DFT results

Task: estimate the r²SCAN+U result for NH4CuCl3 [P-4m2].
Answer: D(EF) 0.12 per eV per atom

Q: What does r2SCAN give for Y2CuGa [P4/mmm]?
A: The reflection dip wavelength λ_dip is 420 nm and the reflectivity at the bottom of the spectral dip is 46 %.

Q: What does r2SCAN give for TlTiWO5F [Ima2]?
A: The energy above the convex hull is 22 meV atom⁻¹, the atomization energy per atom is 5.88 eV/atom, the mass density is 6.52 g cm⁻³ and the formation energy E_f calculated with spin–orbit coupling (SOC) is -2.541 eV/atom.

Task: estimate the r²SCAN+rVV10 result for CsHoS2 [R-3m] (remark: 4f levels left out).
Answer: energy above the convex hull 0.0 meV atom⁻¹ and mass density 5.33 g cm⁻³

Q: What does r²SCAN+rVV10 give for C24H24CuN6O8S2 [P-1]?
A: The electron effective mass along an axis tilted 16 degrees from [10−1] is 6.2 m_0 and the electron effective mass along an axis tilted 34 degrees from [101] is 24 m_0.

Q: What does r2SCAN give for YRh2Zn3 [Cmcm]?
A: The D(EF) is 0.44 per eV per atom.

Q: What does r2SCAN give for Ca2In6Ga [Cmmm]?
A: The width of the hyperbolic region is 0.00 eV and the mean interband ε″ (800–2500 nm) is 55.

Task: estimate the r2SCAN result for Cu3VTe3Se [R3m].
Answer: hydrostatic pressure coefficient of the energy gap -9.5 meV/GPa, calculated derivative of the band gap with respect to ln V 0.34 eV, calculated volume deformation potential of the minimum direct band gap -0.07 eV and bulk modulus B 35.5 GPa

Task: estimate the r²SCAN+rVV10 result for cubic double perovskite Cs2KInCl6.
Answer: volume 32.0 Å³/atom

Q: What does r²SCAN+rVV10 give for BiGa2Te4 [I4/m]?
A: The average atomic basin volume of bismuth from Bader analysis is 36.0 Å³, the average atomic basin volume of gallium from Bader analysis is 16.8 Å³ and the average atomic basin volume of tellurium from Bader analysis is 39.5 Å³.

Q: What does r²SCAN+rVV10 give for hexagonal Rb3Bi?
A: The hydrostatic pressure coefficient of the energy gap is 72.6 meV/GPa, the calculated derivative of the band gap with respect to ln V is -0.79 eV, the calculated volume deformation potential of the minimum direct band gap is -1.15 eV and the bulk modulus B is 10.8 GPa.

Task: estimate the r²SCAN + spin-orbit coupling result for GeSi2S6 [C2/c].
Answer: magnitude of the valence-band spin splitting 0.00 meV, valence-band spin-splitting strength αv 0.00 eV Å, conduction-band spin splitting Δc 0.00 meV and spin-splitting parameter α of the conduction band 0.00 eV Å